{"formula": "gaseous In(OMe)3", "case": "name: trimethoxoindium", "xc": "G0W0@ωB97X-D3(BJ)//ωB97X-D3(BJ)", "remark": "not checked against measurements", "E_B of occupied level 8 (numbered from the HOMO, degenerate levels grouped) [eV]": 16.2, "E_B of occupied level 9 (numbered from the HOMO, degenerate levels grouped) [eV]": 21.7, "E_B of occupied level 10 (numbered from the HOMO, degenerate levels grouped) [eV]": 25.1, "E_B of occupied level 11 (numbered from the HOMO, degenerate levels grouped) [eV]": 30.2}
{"formula": "gaseous SnMe(OH)3", "case": "name: trihydroxo(methyl)tin", "xc": "G0W0@ωB97X-D3(BJ)//ωB97X-D3(BJ)", "remark": "not checked against measurements", "E_B of occupied level 8 (numbered from the HOMO, degenerate levels grouped) [eV]": 17.9, "E_B of occupied level 9 (numbered from the HOMO, degenerate levels grouped) [eV]": 23.2, "E_B of occupied level 10 (numbered from the HOMO, degenerate levels grouped) [eV]": 30.3}
{"formula": "gaseous AlCl(OH2)", "case": "name: aquachloroaluminium", "xc": "G0W0@ωB97X-D3(BJ)//ωB97X-D3(BJ)", "remark": "not checked against measurements", "E_B of occupied level 8 (numbered from the HOMO, degenerate levels grouped) [eV]": 24.0, "E_B of occupied level 9 (numbered from the HOMO, degenerate levels grouped) [eV]": 33.6}
{"formula": "gaseous TeMe(CF3)", "case": "name: methyl(trifluoromethyl)tellurium", "xc": "G0W0@ωB97X-D3(BJ)//ωB97X-D3(BJ)", "remark": "not checked against measurements", "E_B of occupied level 8 (numbered from the HOMO, degenerate levels grouped) [eV]": 17.8, "E_B of occupied level 9 (numbered from the HOMO, degenerate levels grouped) [eV]": 20.0, "E_B of occupied level 10 (numbered from the HOMO, degenerate levels grouped) [eV]": 20.5, "E_B of occupied level 11 (numbered from the HOMO, degenerate levels grouped) [eV]": 23.2, "E_B of occupied level 12 (numbered from the HOMO, degenerate levels grouped) [eV]": 23.8, "E_B of occupied level 13 (numbered from the HOMO, degenerate levels grouped) [eV]": 38.0}
{"formula": "gaseous AlMe(NMe2)2", "case": "name: bis(dimethylamido)(methyl)aluminium", "xc": "G0W0@ωB97X-D3(BJ)//ωB97X-D3(BJ)", "remark": "not checked against measurements", "E_B of occupied level 8 (numbered from the HOMO, degenerate levels grouped) [eV]": 14.9, "E_B of occupied level 9 (numbered from the HOMO, degenerate levels grouped) [eV]": 15.3, "E_B of occupied level 10 (numbered from the HOMO, degenerate levels grouped) [eV]": 15.7, "E_B of occupied level 11 (numbered from the HOMO, degenerate levels grouped) [eV]": 16.3, "E_B of occupied level 12 (numbered from the HOMO, degenerate levels grouped) [eV]": 20.0, "E_B of occupied level 13 (numbered from the HOMO, degenerate levels grouped) [eV]": 21.8}